Ir4EuSi3 (space group P4/mmm, #123) / GGA-PBE / formation energy: -0.81 eV atom⁻¹
La6Ge3I5 (space group C2/m, #12) / r²SCAN+rVV10 / formation energy: -1.45 eV atom⁻¹
MnH2PO5 (space group Cc, #9) / r²SCAN+U+rVV10 / formation energy: -1.92 eV atom⁻¹
H4P3O2Cl7 (space group P1) / r²SCAN+D4 / formation energy: -0.85 eV atom⁻¹
GaCuLi2P2 (space group P-4m2, #115) / r²SCAN+rVV10 / formation energy: -0.54 eV atom⁻¹
OsTiBaKO6 (space group P4/nmm, #129) / r²SCAN+U / formation energy: -2.48 eV atom⁻¹
BeU2Si4B3 (space group Pmm2, #25) / r²SCAN / formation energy: -0.24 eV atom⁻¹
Mn4LiN5 (space group I4/m, #87) / r²SCAN / formation energy: -0.60 eV atom⁻¹
OsCs2Cl4F2 (space group I4/mmm, #139) / r²SCAN+rVV10 / formation energy: -1.89 eV atom⁻¹
MnF (space group I4/mmm) / r²SCAN+U / formation energy: -1.85 eV atom⁻¹
NdPbO2I (space group Cmcm, #63) / GGA-PBE / formation energy: -2.03 eV atom⁻¹
LaNaFr2Cl6 (space group P-3m1, #164) / r²SCAN0 / formation energy: -2.46 eV atom⁻¹